DFT results

crystal & space group & theory & result \\
\hline
YMgRh$_{2}$ & No. 225 & r²SCAN & Y-4d N(E$_{F}$) per eV per Y atom 0.35; Rh-4d N(E$_{F}$) per eV per Rh atom 0.40 \\
BaPd(SO$_{4}$)$_{2}$ & No. 12 & r²SCAN & number of electrons in occupied 2p states per O atom 4.9; occupied O 2p band center relative to the valence band maximum -4.08 eV \\
LaPt$_{4}$GaAl$_{2}$ & No. 166 & r²SCAN & mean atomic volume 17.8 A^3/atom \\
Ta2Mo & P4/mmm & r²SCAN & compression modulus 224 GPa \\
Sc2FePt3Si4 & P-4m2 & r²SCAN & logarithmic volume derivative of the magnetic moment 2.01; incompressibility K 155 GPa \\
brushite (CaHPO$_{4}$·2H$_{2}$O) & - & r2SCAN+rVV10 shifted to the HSE06 gap & photon energy hν at the 1 per micron onset of direct absorption 7.98 eV; calculated absorption threshold measured from the band-gap energy 0.57 eV; photon energy hν at the 10 per micron onset of direct absorption 9.04 eV; direct contribution to the absorption coefficient at 589 nm 0.00 per μm; ideal PCE at 0.5 μm absorber thickness (direct transitions only) 0.0 % \\
Ba$_{7}$Ga$_{10}$ & No. 166 & r²SCAN & Drude plasma energy ħΩ_p 2.17 eV; rms Fermi velocity ⟨v_F²⟩^(1/2) 3.73 ×10⁵ m/s; ρ$_{0}$ × λ 45.5 ×10⁻¹⁶ Ω m²; smallest intraband plasma frequency 1.38 eV; largest principal value of ω$_{p}$ 2.47 eV; ρλ along the most favorable axis 35.8 ×10⁻¹⁶ Ω m² \\
CrWF$_{6}$ & No. 148 & r2SCAN+U & shear modulus 25.4 GPa; Young's modulus 60.4 GPa; Poisson ratio 0.19; mass density 5.62 g/cm^3; incompressibility K 29.4 GPa; universal elastic anisotropy (A$_{U}$) 7.7 \\